Simulation summary

With r²SCAN+U, we obtain for Sr3Ca5Mn8O21 (P1, no. 1) a PDOS(EF) of strontium 4d orbitals per eV per atom of Sr of 0.013, a PDOS(EF) of calcium 3d orbitals per eV per atom of Ca of 0.006, a PDOS(EF) of manganese 3d orbitals per eV per atom of Mn of 0.22 and a PDOS(EF) of oxygen 2p orbitals per eV per atom of O of 0.071.
Calculations on Ba2PoO5 (C2/c, no. 15) with DFT (r2SCAN) yield an electron band mass of 0.69 mₑ.
Calculations on TlPb2SbO6 (C2/c, no. 15) with DFT (r2SCAN) yield a heat of formation of -1.24 eV/atom.
Calculations on Mn24Ru5 (C2) with DFT (r2SCAN) yield a theoretical band gap Eg of 0.00 eV.
In experiments on GaS (P63/mmc), the bulk modulus is 37 GPa. Calculations on β-GaS (P6_3/mmc, no. 194) with r²SCAN+rVV10 yield a compression modulus of 36 GPa.
With r²SCAN+rVV10, we obtain for TlScP2S6 (Fdd2, no. 43) (remark: elastically unstable) an elastic stiffness constant C44 of 9.0 GPa, an elastic stiffness constant C55 of -7.2 GPa and an elastic stiffness constant C66 of 12.0 GPa.
With DFT (r2SCAN), we obtain for Sr2CuRhO6 (I4/m, no. 87) a Vzz(Sr) of -5.18 ×10²¹ V/m², an asymmetry parameter of the electric field gradient at Sr of 0.00, a magnitude of the Sr quadrupole coupling constant of 38.2 MHz, a highest Sr NQR frequency of 6.37 MHz, a Vzz(Cu) of -4.49 ×10²¹ V/m² and an asymmetry parameter of the electric field gradient at Cu of 0.00.
With DFT (r2SCAN), we obtain for La3Pd3Au2 (P-62m) an ε2 at 0.5 eV excluding the intraband (Drude) term of 50, an ε2 at 0.75 eV excluding the intraband (Drude) term of 60, an ε2 at 1 eV excluding the intraband (Drude) term of 41, an ε2 at 1.25 eV excluding the intraband (Drude) term of 22, an ε2 at 1.5 eV excluding the intraband (Drude) term of 14 and an ε2 at 2 eV excluding the intraband (Drude) term of 10.
Calculations on Rb4CeNp3S8 (R-3m, no. 166) with r²SCAN+rVV10 yield an effective mass of electrons in the (001) plane of 0.50 mₑ and an electron mass parallel to the c-axis of 0.77 mₑ.
With DFT (r2SCAN), we obtain for Mg5PdAg6 (Immm, no. 71) a heat of formation of -0.21 eV/atom.
Calculations on Th2BeC2 (I4/mmm, no. 139) with DFT (r2SCAN) yield a reflectance at a wavelength of 450 nm of 33 %, a reflectance at a wavelength of 550 nm of 37 %, a reflectance at a wavelength of 633 nm of 45 % and a reflectance at a wavelength of 650 nm of 47 %.
Calculations on Gd2Ti4O11 (C2/c, no. 15) with DFT (r2SCAN) yield a Gd 5d orbital occupancy per atom of 1.1, a mean energy of the filled gadolinium 5d states measured from the valence band edge of -2.53 eV, a Gd 4f orbital occupancy per atom of 7.1, a mean energy of the filled gadolinium 4f states measured from the valence band edge of -2.06 eV, a Ti 3d orbital occupancy per atom of 2.0 and a mean energy of the filled titanium 3d states measured from the valence band edge of -2.77 eV.
Calculations on Ti2CrIr5 (Pbam) with DFT (r2SCAN) yield a site-projected magnetic moment of Ti of 0.06 Bohr magnetons and a site-projected magnetic moment of Cr of 2.78 Bohr magnetons.
Calculations on Hf4Zn2Al5 (P2/m, no. 10) with DFT (r2SCAN) yield a DOS at the Fermi level of 0.41 per eV per atom.
Calculations on MnNi4Ga3 (R-3m, no. 166) with DFT (r2SCAN) yield a Ga 4p orbital occupancy per atom of 2.6 and a Ga 4p-band center vs. EF (occupied states) of -4.45 eV.
With hybrid DFT (HSE06), we obtain for Sr2(CN2)BrCl (Cm, no. 8) a theoretical band gap Eg of 5.35 eV.
With r²SCAN with spin–orbit coupling, we obtain for CaBr2·2H2O (C2/m, no. 12) an energy separation of the spin-split valence bands of 0.00 meV, a spin-splitting coefficient αVB of 0.00 eV Å, a magnitude of the conduction-band spin splitting of 0.00 meV and a spin-splitting parameter α of the conduction band of 0.00 eV Å.
With DFT (r2SCAN), we obtain for Pd4AlGe (Pmc21) a lightness (L*) of 81, a CIE a* of 0.00, a b* value of 7 and a colour coordinate C* (CIELAB) of 7.
Calculations on C11H12Cl2 (P-1, no. 2) with r²SCAN+rVV10 yield a me* (12° from [011]) of 1.4 mₑ, a me* (15° from [01−1]) of 4.4 mₑ and a me* (16° from a*) of 7.4 mₑ.
Calculations on MgFeF5 (C2/c, no. 15) with r²SCAN+U yield an E_hull of 61 meV per atom and a ρ_calc of 3.38 g/cm³.
With DFT (r2SCAN), we obtain for double half-Heusler Ti2FeNiSb2 an average atomic basin volume of titanium from Bader analysis of 10.9 Å3, an average atomic basin volume of iron from Bader analysis of 15.3 Å3, an average atomic basin volume of nickel from Bader analysis of 15.6 Å3 and an average atomic basin volume of antimony from Bader analysis of 24.4 Å3.
With r²SCAN+rVV10, we obtain for RbK2OBr (P4/mmm, no. 123) a dNN(K–O) of 2.58 Å, a dNN(Rb–O) of 2.72 Å and a dNN(Rb–Br) of 3.64 Å.
With hybrid DFT (HSE06), we obtain for YbBr2 (Pbcn) a theoretical Eg (direct) of 3.19 eV, a theoretical band gap in the presence of spin-orbit coupling of 2.57 eV and a theoretical direct band gap with SOC of 2.57 eV.
With r²SCAN+U+rVV10, we obtain for KMoH2Cl8 (P-1, no. 2) a theoretical Eg (direct) of 1.11 eV.
Calculations on Y6P5F (C2/m) with DFT (r2SCAN) yield a 400–700 nm absorption cross section per volume of a sphere in water in the small-particle limit of 11 μm²/μm³ and a 700–1350 nm absorption cross section per volume of a sphere in water in the small-particle limit of 16 μm²/μm³.
Calculations on Rh3PtSi2 (Pmc2_1, no. 26) with DFT (r2SCAN) yield an unscreened intraband plasma energy of 3.18 eV, a minimum unscreened plasma energy over polarizations of 2.56 eV, an energy of the lowest plasmon mode of 23.16 eV, a solar absorptance of an opaque sample of 42 %, a VLT (10 nm film) of 24 % and a width of the energy range where the principal components of Re ε differ in sign of 0.00 eV.
With DFT (r2SCAN), we obtain for SrY4In5 (P4/mmm, no. 123) a dNN(Y–In) of 3.23 Å and a dNN(Sr–In) of 3.50 Å.
Calculations on Ba3CaNb2O9 (P-3m1, no. 164) with DFT (r2SCAN) yield an energy separation between the two highest valence bands of 0.00 eV.
Calculations on Rb3NpO4(OH)2·H2O (P2_1/c, no. 14) with DFT (r2SCAN) yield a dNN(O–H) of 0.97 Å, a dNN(Np–O) of 1.88 Å and a dNN(Rb–O) of 2.84 Å.
Calculations on Ti4BC2 (Cmcm, no. 63) with DFT (r2SCAN) yield a bare plasma frequency ωpl of 2.78 eV, a r.m.s. Fermi speed of 2.51 ×10⁵ m/s, a ρ0 × λ of 16.7 ×10⁻¹⁶ Ω m², a minimum plasma frequency of 2.15 eV, a largest principal plasma frequency of 3.45 eV and a product of resistivity and electron mean free path along the most favourable axis of 11.2 ×10⁻¹⁶ Ω m².
Calculations on Li3AgAt4 (I-42m) with r²SCAN+rVV10 yield a dNN(Li–At) of 2.83 Å and a dNN(Ag–At) of 2.92 Å.
Calculations on NaAg2HfF8 (P2/m, no. 10) with r²SCAN+rVV10 yield an energy separation to the next valence band of the same spin of 0.34 eV.